Computed values

LaGeS3 in P21/c, at 300 K | r²SCAN | percentage ratio of third-order to harmonic forces under classical thermal sampling 18 | percentage contribution of four-phonon processes to the scattering of heat-carrying phonons 6 | coherences' conductivity κC as a percentage of total lattice thermal conductivity 11
TaMoN in P4/nmm, electrons | r²SCAN+SOC (remark: The undoped crystal's own electrons and holes change the coefficient by 10 μV/K or more up to 10²¹ per cm³ at 300 K, up to 10²¹ at 600 K and up to 10²¹ at 900 K, and the second set's often at heavier doping and lower temperature too. Those values, of which some even have their sign reversed, hang on the overlap, and on giving electrons and holes the same relaxation time. r2SCAN can close a real gap. HSE06 gives these bands no gap) | thermopower at room temperature for a doping level of 1e+18 cm⁻³ 1 μV K⁻¹ | thermopower at room temperature for a doping level of 1e+19 cm⁻³ 1 μV K⁻¹ | thermopower at room temperature for a doping level of 1e+20 cm⁻³ 2 μV K⁻¹ | thermopower at room temperature for a doping level of 1e+21 cm⁻³ 4 μV K⁻¹
MgZnS2 in Cm, no. 8 | r²SCAN | NLO coefficient d_powder 2.28 pm/V | largest second-harmonic generation d coefficient for all-parallel polarisations 4.49 pm/V | Miller's delta 0.052 pm/V
SrO2 in C2/c, holes | r²SCAN+SOC | highest power factor normalised by the relaxation time at room temperature 30 ×10¹⁰ W/(m K² s) | highest power factor normalised by the relaxation time at 600 K 37 ×10¹⁰ W/(m K² s) | highest power factor normalised by the relaxation time at 900 K 37 ×10¹⁰ W/(m K² s)